DFT-r2SCAN run on amorphous 1:4:1 indium-gallium-zinc oxide, Zn atom (bonded to 5 O; 3.93 Å from the defect) at interstitial H (charge +1; as a hydroxyl; nearest metals Zn at 2.5 Å, Ga at 2.5 Å, Ga at 2.6 Å, Zn at 2.6 Å and Ga at 2.7 Å) (remark: such values missed their lab check; a learned potential made the glass) finished: quadrupole coupling C_Q of ⁶⁷Zn = -27.9 MHz, field-gradient asymmetry η = 0.74
HSE06 ΔSCF on r2SCAN+rVV10 geometries run on fluorinated wurtzite ZnO(0001), with 5.6 bridging F per nm², surface Zn atom (bonded to 3 O, and to Cl of the adsorbate; 1.1 Å below the adsorbate-free surface's top heavy atom; one of 3 alike) beside reacted SiMe3Cl (split into C3H9FSi (with F from the slab, with no bond to the surface) and Cl (on Zn)), adsorbate coverage of 0.92 per nm² (remark: its lab check passed, but had no case like this; the slab has an unscreened polarization field; the slab's own field lowers the top's lines by roughly 0.2 eV against the substrate's; its calibration, in a metal, may not carry over; other products may be lower) finished: core-level Zn 2p3/2 binding energy (from the vacuum level of the adsorbate-free surface, calibrated to one measured line) = 1027.40 eV
LAK on r2SCAN geometries run on amorphous 3:1:2 indium-gallium-zinc oxide, O atom (bonded to 3 In and 1 Zn; 2.86 Å from the defect) at interstitial H (charge -1; as H on metal; nearest metals In at 1.8 Å, Zn at 2.0 Å, Ga at 2.7 Å, In at 2.8 Å and Zn at 2.9 Å) (remark: such values missed their lab check; a learned potential made the glass; usually not the lowest form at this charge; includes a lasting rearrangement of the glass) finished: quadrupole coupling C_Q of ¹⁷O = 1.43 MHz
ωB97M-V/C-PCM//B3LYP-D4 with no outer waters run on aqueous-phase displacement of H₂O from the [Pd(H₂O)₄]²⁺ ion by I⁻ to form [PdI(H₂O)₃]⁺ (remark: the same calculation in ωB97M-V/SMD missed its lab check) finished: log10 of the binding constant at 25 °C = 16.5
DFT-r2SCAN run on non-crystalline In-Zn oxide of metal composition In:Zn = 1:1, Zn atom (bonded to 4 O; 2.84 Å from the defect) at interstitial H (charge -1; as H on metal; nearest metals Zn at 1.6 Å, In at 2.0 Å, In at 2.7 Å, Zn at 2.7 Å and Zn at 2.8 Å) (remark: not checked against measurements; a learned potential made the glass; usually not the lowest form at this charge; includes a lasting rearrangement of the glass; without the cell's charged background, about 0.2 eV higher per unit of positive charge; with the core hole its sign may differ) finished: initial-state Zn 1s binding-energy shift (relative to its element's mean in the defect-free film) = 0.06 eV, initial-state Zn 1s binding-energy shift (relative to the same atom without the defect) = -0.04 eV
B3LYP-D4/C-PCM run on intermediate in the aqueous cleavage of the Si-O bond of Si(OH)3-OAs(OH)2 (a cluster model of arsenic-doped oxide) by OH⁻ with N(CH3)4⁺, 3 further explicit waters, etchant at 1 mol/L, its parts already together, associative path; at this point: adduct finished: Si-O distance (bond to the leaving group) = 1.837 Å
r2SCAN+rVV10//rev-vdW-DF2 run on atomic H adsorbed on Al-terminated γ-TiAl(110) precovered with 6.6 H per nm², slab area 1.37 × 10⁻¹⁴ cm² per cell (remark: the same calculation in rev-vdW-DF2 missed its lab check on clean surfaces; the layer has a lower arrangement that the search missed; the slab's lower magnetic state isn't used) finished: formation energy (against H2(g)) = -0.37 eV, change in adsorption energy from the clean surface (positive if weaker) = 0.26 eV
optB88-vdW//rev-vdW-DF2 run on SiH₃CH₃* dissociation into SiH₂CH₃* and H* on the Si-terminated (112) surface of tetragonal WSi₂ with 12.9 preadsorbed O atoms per nm², slab area 1.24 × 10⁻¹⁴ cm² per cell (remark: the same calculation in rev-vdW-DF2 missed its lab check on clean surfaces' barriers; the surface itself rearranges; may include a further rebuilding of the surface; it binds differently on the clean surface) finished: energy of the transition state less that on the clean surface, both relative to the gas = 0.46 eV
DLPNO-CCSD(T)/CBS//B3LYP-D4 plus ωB97M-V/SMD solvation run on aqueous reaction Si(NH₂)₃-NH₂ + OH⁻ (Si–N scission, SiN_x cluster model), 4 additional explicit H₂O, etchant at 1 mol L⁻¹, associative reaction path (remark: this method missed its lab check; in ωB97M-V/SMD it lies below a neighboring minimum, so is no barrier from that side) finished: Gibbs energy of the second transition state relative to the separated reactants (H transfer, 25 °C) = 39.1 kJ/mol
DFT-r2SCAN run on amorphous 3:1:1 indium-gallium-zinc oxide, Zn atom (neighbours O at 1.93, 2.02 and 2.06 Å; H at 1.63 Å; nearest metal Zn at 3.20 Å; 1.63 Å from the defect) at an O vacancy holding one H (charge -1; as H on metal; the missing O was bonded to 2 In and 2 Zn; nearest metals Zn at 1.7 Å, In at 1.9 Å, Zn at 2.2 Å, In at 2.4 Å and Zn at 3.3 Å) (remark: such values missed their lab check; a learned potential made the glass; it may ionize in a larger cell; metals trap two of the electrons, and in HSE06 such forms are almost never as stable as charge +1) finished: quadrupole coupling C_Q of ⁶⁷Zn = -19.9 MHz, field-gradient asymmetry η = 0.38
HSE06-D3(BJ)//r2SCAN+rVV10 run on amorphous SiO₂ surface with 1.4 free OH/nm², etch step (*O)SiF3 + HF(g) → *OH + SiF4(g) (HF breaking the last Si-O back bond, with a neighbouring group of the surface as the proton's relay; once the site has reacted with 2 HF), Si site, reactant r(Si-F) = 1.56, 1.57, 1.58 Å and r(Si-O) = 1.59 Å, rupture of the 1.59 Å bond, A_cell = 1.45 nm² (remark: one patch of a glass that a learned potential made; one site of one small amorphous model; the saddle covers only a later part of the step; the surface is metastable, as it has a lower form) finished: calculated gap of the thin slab with its surface states (at the transition state) = 6.70 eV
r2SCAN on HSE06 geometries run on corundum (Al₂O₃), Ta at an interstitial site (Taᵢ), charge +2, spin 1/2, about Ci symmetry, nucleus: Ta with 6 O at 2.08 to 2.11 Å and 2 Al at 2.33 Å, part of the defect and with the most spin (remark: transition-metal guests' couplings missed their lab check; this charge is never the stable one; the orbital term is left out, and may be large; the isotropic part lacks core polarization; in a test radical the isotropic part was over 25% off the all-electron value) finished: axial ¹⁸¹Ta hyperfine coupling b (A∥ = a + 2b) = -53.8 MHz
r2SCAN+rVV10//rev-vdW-DF2 run on CO adsorbed on Ni-terminated δ-Ni2Si(100) (axes b < a < c) precovered with 5.7 CO per nm², 1.05 nm² cell (remark: the same calculation in rev-vdW-DF2 missed its lab check on clean surfaces) finished: adsorption energy (negative if bound) = -1.62 eV, change in adsorption energy from the clean surface (positive if weaker) = 0.39 eV
rev-vdW-DF2//r2SCAN+rVV10 run on Ti(0001) with 7.6 F per nm² on its terrace, etch step *TiF2 + *F → TiF3(g) (the Ti is an adatom, and takes F from the terrace), 1.19 nm² cell (remark: not checked against measurements; a higher saddle may lie on the way; its electronic state is in doubt; r2SCAN+rVV10's magnetism here may be an artefact) finished: activation barrier = 0.84 eV, reverse barrier (from the adsorbed products) = 0.22 eV
DFT-r2SCAN run on TiB₂ (titanium boride) in P6/mmm, (101̄1) face, AlB2-type structure, 16.3 Å slab, relaxed in the 1×1 cell, cut between atomic planes 1.36 Å apart, with B outermost on both sides, for the Ti atom 2.31 Å below the outermost atom finished: outward displacement from the bulk site = -0.03 Å, lateral displacement from the bulk site = 0.01 Å, Bader charge = 1.51 e, shortest Ti-B distance = 2.315 Å
optB88-vdW//rev-vdW-DF2 run on SiF₂N(CH₃)₂(a) → SiFN(CH₃)₂(a) + F(a) on the Si-terminated (110) face of Mo₅Si₃ (remark: not checked against measurements) finished: reaction energy (each species adsorbed separately) = 0.49 eV
r2SCAN+rVV10 run on ordered Ga₀.₅Al₀.₅Sb in P4̄m2, Ga-site K (K_Ga), alloy with ordered site occupancies finished: Bader charge of the K atom (defect charge 0) = 0.73 e, Bader charge of the K atom (defect charge -2) = 0.72 e
r2SCAN+rVV10 run on 4-atom indium cluster on the (111) surface of platinum, most stable 3D or vertical isomer (remark: the program warned about an electronic state) finished: shortest In-In distance within the cluster = 3.04 Å, shortest distance to a surface Pt atom = 2.59 Å, net Bader charge on the cluster = 1.81 e, net Hirshfeld spin moment on the cluster = 0.0 μB, adhesion energy against the free cluster frozen in this shape (positive if bound) = 10.15 eV
RPBE//rev-vdW-DF2 run on reaction Co(iPr-amd)2* → Co(CH3CH(CH3)NC(CH2)NCH(CH3)CH3)(iPr-amd)* + H* on Co/Si-terminated CoSi2(110), iPr-amd: N,N'-diisopropylacetamidinate (remark: may be bound too weakly, as this method favours another spin; the barrier may be far too high, as the path may not begin at the reactant's lowest pose) finished: energy of the transition state relative to the gas-phase reactant = 1.74 eV
RPBE+D4 run on Cl substituting for Mo at the coincidence interface of tetragonal MoSi₂(110) with bilayer graphene, solute coverage of one atom per 0.71 nm², surface unit cells matched 4:13, relative rotation 13.9°, 2.1% and 1.8% strain on graphene (remark: the same calculation in r2SCAN missed its lab check; an idealized interface, with no sites tried inside the graphene) finished: Rice-Wang change in the work of separation per solute atom (negative if embrittling) (solute on the MoSi2 fracture surface) = -1.56 eV
DFT-PBEsol run on 8-formula-unit SrTiO₃ perovskite supercell with 6 Ba substituted for Sr and 6 Zr for Ti, stress-free SQS, one configuration, sp. gr. Cm, pseudocubic c ≥ b ≥ a (remark: the same calculation in r2SCAN+rVV10 missed its lab check; the cell is polar, so this may be a frozen ferroelectric's response; omits the quantum motion that keeps real SrTiO3 non-polar) finished: soft-mode frequency along a = 107 cm-1, soft-mode frequency along b = 107 cm-1, soft-mode frequency along c = 63 cm-1, soft-mode share of the ionic permittivity along a = 0.11, soft-mode share of the ionic permittivity along b = 0.11, soft-mode share of the ionic permittivity along c = 0.20
ωB97M-V with measured sublimation enthalpies and rev-vdW-DF2's formation energy of the solid run on reaction Cu(hfac)(vtms)(g) + 7/6 [AlH(CH3)2]3(g) → CuAl2(s) + Al(hfac)(CH3)2(g) + 1/2 Al(CH3)3(g) + vtms(g) + 7/2 CH4(g), hfac: hexafluoroacetylacetonate, vtms: vinyltrimethylsilane, SiC5H12 (remark: this method missed its lab check) finished: reaction enthalpy at 298 K = -3.09 eV
DFT-r2SCAN run on amorphous Ga-Zn oxide (Ga:Zn = 1:5), Zn atom (bonded to 4 O; 3.09 Å from the defect) at an O vacancy holding one H (charge +1; as H on metal; the missing O was bonded to 1 Ga and 3 Zn; nearest metals Zn at 1.9 Å, Ga at 2.0 Å, Zn at 2.0 Å, Zn at 2.4 Å and Zn at 3.1 Å) (remark: such values missed their lab check; a learned potential made the glass) finished: quadrupole coupling C_Q of ⁶⁷Zn = 19.2 MHz, field-gradient asymmetry η = 0.78
DFT-r2SCAN run on non-crystalline In-Ga oxide of metal composition In:Ga = 1:2, O atom (bonded to 1 In and 2 Ga at 1.79 to 2.10 Å), no defects, quench #6 (remark: such values missed their lab check; a learned potential made the glass; the sign means little, as η is near 1) finished: quadrupole coupling C_Q of ¹⁷O = 4.58 MHz, field-gradient asymmetry η = 1
LAK on r2SCAN geometries run on amorphous 2:3:1 indium-gallium-zinc oxide, O atom (bonded to 3 In and 1 Zn; 2.94 Å from the defect) at interstitial H (charge -1; as H on metal; nearest metals In at 1.8 Å, In at 2.1 Å, Ga at 2.7 Å, Ga at 2.8 Å and In at 3.2 Å) (remark: such values missed their lab check; a learned potential made the glass; the structure isn't a minimum in HSE06; usually not the lowest form at this charge; includes a lasting rearrangement of the glass) finished: quadrupole coupling C_Q of ¹⁷O = -2.66 MHz
LAK on r2SCAN geometries run on non-crystalline In-Zn oxide of metal composition In:Zn = 1:2, Zn atom (bonded to 4 O and 1 H; to 4 O without the defect; 1.69 Å from the defect) at interstitial H (charge -1; as H on metal; nearest metals Zn at 1.6 Å, Zn at 1.7 Å, Zn at 3.2 Å, Zn at 3.2 Å and Zn at 3.2 Å) (remark: such values missed their lab check; a learned potential made the glass; usually not the lowest form at this charge) finished: quadrupole coupling C_Q of ⁶⁷Zn = -17.1 MHz
r2SCAN+rVV10 run on a-Hf₂Si₂O₅N₂, one H2 molecule, most stable site in a single supercell, center 2.59 Å from the nearest unperturbed host atom, shortest guest–host distance d(H–Hf) = 2.58 Å (remark: not checked against measurements; a learned potential made the glass) finished: solution energy (from the free gas, negative if bound) = -0.29 eV, zero-point correction to the solution energy = 0.10 eV
r2SCAN-D4/SMD//B3LYP-D4 run on splitting of the silicon model compound Si(SiH₃)F₂-SiH₃ at the Si-Si bond by the OH⁻ anion in water, no explicit water beyond the model, etchant concentration 1 mol·L⁻¹, associative mechanism (remark: this method missed its lab check; with so few waters the barrier may be far off) finished: Gibbs energy barrier at 25 °C (largest rise from the reactants or any minimum reached first) = 35.0 kJ/mol, log10 of the Eyring rate per bond in s⁻¹ (25 °C, 1 mol/L of etchant) = 6.7
r2SCAN+rVV10 run on FeF₃(011̄2) at its fivefold site, periodic surface cell, 1.33 nm² in area finished: highest occupied level of the slab (relative to vacuum) = -9.23 eV, lowest unoccupied level of the slab (relative to vacuum) = -7.14 eV
G0W0@ωB97X-D3(BJ)//ωB97X-D3(BJ) run on gaseous SiHI2, name: diiodosilyl radical (remark: not checked against measurements) finished: binding energy of occupied level 1 (counted from the highest, with levels of like energy grouped) = 8.5 eV, binding energy of occupied level 2 (counted from the highest, with levels of like energy grouped) = 9.9 eV, binding energy of occupied level 3 (counted from the highest, with levels of like energy grouped) = 10.1 eV, binding energy of occupied level 4 (counted from the highest, with levels of like energy grouped) = 10.3 eV, binding energy of occupied level 5 (counted from the highest, with levels of like energy grouped) = 10.8 eV, binding energy of occupied level 6 (counted from the highest, with levels of like energy grouped) = 11.3 eV
rev-vdW-DF2 run on AlH₃I* → AlH₃* + I* on η2-CuAl(001) (Al/Cu-terminated, axis convention b < c < a) (remark: this method puts whole depositions too far uphill) finished: reaction energy (each species adsorbed separately) = -0.01 eV
PBEsol ΔSCF on r2SCAN+rVV10 geometries run on pristine anatase TiO₂(101), surface Ti atom (bonded to 5 O, and to Cl of the adsorbate; 0.6 Å below the adsorbate-free surface's top heavy atom) beside reacted SiCl4 (split into Cl3Si (on O and Ti) and Cl (on Ti)), adsorbate coverage of 0.86 per nm² (remark: its lab check passed, but had no case like this; its calibration, in a metal, may not carry over; other products may be lower; less sure for a transition metal in a compound) finished: core-level Ti 2p3/2 binding energy (from the vacuum level of the adsorbate-free surface, calibrated to one measured line) = 463.12 eV